HSE06 on r²SCAN+rVV10 geometries gives the α-PbO2-type polymorph of TiO2 with 4 substitutional F (O site) and 1 Ti vacancy per 8 TiO2 units (fully optimized lattice, most stable atomic arrangement found) (remark: the same calculation in r2SCAN+rVV10 missed its lab check; these methods wrongly put other TiO2 phases below rutile; the α-PbO2-type cell's phonons weren't tested) a ΔE vs. rutile of 22.5 meV per formula unit.